Calculated properties

crystal & case & method & remark & areal density of Zn(film)–Ni(electrode) contacts [per nm²] & d$_{min}$(Zn_film–Ni_electrode) [angstrom] & average length of interfacial contacts between Zn atoms of the film and Ni atoms of the electrode [angstrom] \\
\hline
shorted MIM capacitor with a wurtzite ZnO(0001) dielectric and Ni(111) electrodes & 8 cation planes thick, fcc Ni strained to fit the film, abrupt single-domain model, at the interface that the polarization points toward & r2SCAN+rVV10 & not checked against measurements & 33.3 & 2.45 & 2.70 \\